Computed values

Compound; Symmetry; Theory; Remark; Result
Ga2AlAsSb2; No. 156; GGA-PBE; doubtful; "Voigt–Reuss–Hill shear modulus 24.84 GPa; VRH Young's modulus 64.09 GPa; single-crystal elastic constant C11 82.76 GPa; single-crystal elastic constant C12 43.62 GPa; single-crystal elastic constant C13 24.97 GPa; single-crystal elastic constant C33 104.8 GPa"
KNaSbNbO6; F-43m; SevenNet-0 (machine-learned potential); -; "Voigt–Reuss–Hill shear modulus 100.1 GPa; VRH Young's modulus 248.9 GPa; Γ-point frequency of the computational cell's topmost phonon branch 821.3 cm⁻¹; VRH Poisson's ratio 0.243; longitudinal acoustic velocity (polycrystalline average) 7.854 km s⁻¹; polycrystalline shear wave velocity 4.578 km s⁻¹"